Calculated properties

Y4AuAl12 (Im-3m), (100) surface, ending in half a plane of Al over Y4Al2 and, on the other side, ending in half a plane of Al over AuAl8; DFT (r2SCAN); mean specific surface energy 1.31 J/m2; average isotropic surface stress (positive = tensile) 2.0 N/m
W3B2(110) (P4/mbm), a half-occupied layer of B termination above W and, on the other side, a half-occupied layer of B termination above W2B2; DFT (r2SCAN); mean specific surface energy 3.19 J/m2; average isotropic surface stress (positive = tensile) 4.4 N/m
La4Ge3(100) (I-43d), Ge termination above 2 La and, on the other side, 2 La termination above 2 Ge; DFT (r2SCAN); mean specific surface energy 1.04 J/m2; average isotropic surface stress (positive = tensile) 0.6 N/m
YCuSi(10-10) (P63/mmc), 2 Y termination above CuSi and, on the other side, CuSi termination above CuSi; DFT (r2SCAN); mean specific surface energy 1.96 J/m2; average isotropic surface stress (positive = tensile) 1.1 N/m
Ti8C4O3 (C2/m), (110) surface, ending in 3 Ti (out of 4 Ti) over C2O2, 4 Ti and C2O and, on the other side, ending in Ti (out of 4 Ti) over C2O; DFT (r2SCAN); mean specific surface energy 2.96 J/m2; average isotropic surface stress (positive = tensile) 0.7 N/m
Ni3Si(100) (Pm-3m), NiSi termination above 2 Ni and, on the other side, 2 Ni termination above NiSi; DFT (r2SCAN); mean specific surface energy 2.70 J/m2; average isotropic surface stress (positive = tensile) 1.7 N/m
ordered Ga0.5Al0.5P(100) (P-4m2), AlP termination above GaP and, on the other side, GaP termination above AlP; DFT (r2SCAN); mean specific surface energy 0.98 J/m2; surface LUMO depth below the bulk conduction band minimum 0.46 eV; average isotropic surface stress (positive = tensile) 0.6 N/m
SrMgCoF6 (P-31c), (10-11) surface, ending in F over SrF (out of SrF2) and Co and, on the other side, ending in F (out of SrF2) over Co and F; r2SCAN+U; mean specific surface energy 0.72 J/m2; energy of filled surface states above the top of the valence band 0.30 eV; surface LUMO depth below the bulk conduction band minimum 0.52 eV; average isotropic surface stress (positive = tensile) 0.1 N/m
Mg5Pd6Si(021) (Cmmm), Mg termination above Pd and Mg and, on the other side, Pd termination above Mg; DFT (r2SCAN); mean specific surface energy 1.31 J/m2; average isotropic surface stress (positive = tensile) 1.4 N/m
Mg2NbRh3(0001) (P-3m1), Rh termination above Mg and, on the other side, Mg termination above Rh; DFT (r2SCAN); mean specific surface energy 1.87 J/m2; average isotropic surface stress (positive = tensile) 1.0 N/m
CrPd5As(101) (P4/mmm), Pd termination above Pd and Pd and, on the other side, Pd termination above Pd and CrAs; DFT (r2SCAN); mean specific surface energy 1.49 J/m2; average isotropic surface stress (positive = tensile) 1.3 N/m
Mn3InC(111) (Pm-3m), Mn3In termination above C and, on the other side, C termination above Mn3In; DFT (r2SCAN); mean specific surface energy 1.72 J/m2; average isotropic surface stress (positive = tensile) 1.0 N/m